Simulation summary

| Formula | Symmetry | Case | Functional | Result |
|---|---|---|---|---|
| CuFeMnO4 | Cmcm, no. 63 | - | PBE+U | volume 11 Å³/atom |
| SnSi5C6 | Pm | +1.5% biaxial strain in the (001) plane | GFN1-xTB (tight binding) | hole mass (harmonic mean over directions) 0.939 m_e; energy relative to the unstrained cell 7.430 meV/atom; mean in-plane stress, positive in tension 6.694 GPa |
| famatinite-type Ga0.75Al0.25As | - | [100] axis strained uniaxially by +3% | GGA-PBEsol | electron effective mass 0.04 m_e |
| Sb6TeSe5 | P3m1, no. 156 | in the unit cell of Bi6TeSe5 | PBE+D3(BJ) | mean distance to the nearest neighbour 2.924 Å; mean distance from the Sb site to its first shell of neighbours 3.003 Å |